Computed values

Q: What does r²SCAN give for Mn segregated to the coincidence interface between Cu(001) and TiN(001) (most stable site, one solute atom per 0.83 nm², matched at 13:9 surface cells, rotated by 33.7°, TiN strained by 1.5% and 1.5%) (remark: an idealized interface, with no sites tried inside the TiN)?
A: The distance from the Mn solute to the nearest N atom is 2.02 Å, the distance from the Mn solute to the nearest Cu atom is 2.47 Å, the Q_Bader(Mn solute) is 0.73 e, the magnetic moment of the Mn solute (Hirshfeld) is 3.77 Bohr magnetons and the Voronoi volume VV of solute Mn is 13.1 Å^3.